Calculated properties

r²SCAN gives orthorhombic Cr2FeIr3 (space group Cmmm) a sizes of spin moments (with spin-orbit coupling, Cr) of 2.60 μB, a sizes of spin moments (with spin-orbit coupling, Fe) of 2.98 μB and a sizes of spin moments (with spin-orbit coupling, Ir) of 0.12 μB.
r²SCAN gives Ta8W2Ru (space group C2/m) a colour CIELAB (L*) of 81, a colour CIELAB (a*) of 0.00, a colour CIELAB (b*) of 3 and a colour CIELAB (C*) of 3.
r²SCAN predicts that Ba3Rh7In2 (space group R-3m) has a nearest neighbours (Rh–Rh) of 2.68 Å, a nearest neighbours (Rh–In) of 2.70 Å, a nearest neighbours (Ba–Rh) of 3.20 Å and a nearest neighbours (Ba–In) of 3.33 Å.
r²SCAN predicts that monoclinic Y2B5 (space group C2/c) has a formation energy of -0.7 eV per atom.
r²SCAN+rVV10 predicts that monoclinic C3H9Cl3N2Si (space group P21/c) has an electrons per atom (filled shells, N 2p) of 3.3, a band centre from the valence band top (filled shells, N 2p) of -3.70 eV, an electrons per atom (filled shells, H 1s) of 0.7, a band centre from the valence band top (filled shells, H 1s) of -4.88 eV, an electrons per atom (filled shells, Si 3p) of 1.2 and a band centre from the valence band top (filled shells, Si 3p) of -5.12 eV.
r²SCAN gives tetragonal Mg2Zr2CuAgAu2 (space group P-4m2) a mean Bader charge (Mg) of 1.58 e, a mean Bader charge (Zr) of 1.59 e, a mean Bader charge (Cu) of -1.06 e, a mean Bader charge (Ag) of -1.11 e and a mean Bader charge (Au) of -2.08 e.
r²SCAN+rVV10 gives orthorhombic La3SbS6 (space group Cmc21) an energy above hull of 49 meV/atom, a cohesive energy of 5.33 eV/atom, a density of 4.48 g/cm³ and a formation energy with spin-orbit coupling of -1.933 eV/atom.
r²SCAN+rVV10 gives In4As3Te (space group I-42m) a formation energy of -0.3 eV per atom.
r²SCAN+rVV10 predicts that rhombohedral La4S3 (space group R-3m) has a colour CIELAB (L*) of 66, a colour CIELAB (a*) of 16, a colour CIELAB (b*) of 16 and a colour CIELAB (C*) of 23.
r²SCAN shifted to the HSE06 gap gives cubic double perovskite Sr2CdWO6 (space group Fm-3m) a refractive index at long wavelengths of 2.04, an electronic permittivity of 4.16, a refractive index at 589 nm of 2.09, a Abbe number of 28, an onset of direct absorption at 1 per μm of 4.65 eV and a calculated onset above band gap of 0.16 eV.
r²SCAN predicts that rhombohedral Fe2Co2Al (space group R-3m) has a magnetisation of 1.71 T and a spin polarisation at Fermi level of -24 %.
r²SCAN predicts that monoclinic CaVOSe2 (space group C2/m) has a field gradient Vzz (Ca) of 1.81 ×10²¹ V/m², a field gradient's asymmetry (Ca) of 0.72, a quadrupole coupling size (Ca) of 1.79 MHz, a highest NQR line (Ca) of 0.362 MHz, a field gradient Vzz (O) of -1.46 ×10²¹ V/m² and a field gradient's asymmetry (O) of 0.03.
r²SCAN+rVV10 gives monoclinic C10H6N2O6Re2 (space group P21/m) a quadrupole coupling size (N) of 3.41 MHz and a highest NQR line (N) of 3.00 MHz.
r²SCAN predicts that orthorhombic RhCuZn3 (space group Cmcm) has a plasma frequency of 5.62 eV, a rms Fermi velocity of 7.88 ×10⁵ m/s, a resistivity times mean free path of 12.7 ×10⁻¹⁶ Ω m², a lowest plasma frequency of 5.04 eV, a highest plasma frequency of 6.15 eV and a resistivity times mean free path along best axis of 11.2 ×10⁻¹⁶ Ω m².
r²SCAN gives monoclinic La2GeS5 (space group P21/c) an elastic constant (C46) of 1.4 GPa.
r²SCAN gives tetragonal Hf2TaAg (space group P4/mmm) a plasma frequency of 3.95 eV, a rms Fermi velocity of 4.33 ×10⁵ m/s, a resistivity times mean free path of 14.6 ×10⁻¹⁶ Ω m², a lowest plasma frequency of 2.41 eV, a highest plasma frequency of 4.53 eV and a resistivity times mean free path along best axis of 11.4 ×10⁻¹⁶ Ω m².